* SnGe3 in R3m, No. 160, +2% biaxial strain in the (11-20) plane: GFN1-xTB (tight binding) cell volume per atom 27 Å³/atom
* In4Sb3N in P-43m, No. 215: SevenNet-l3i5 (machine-learned potential) cell volume per atom 31 Å³/atom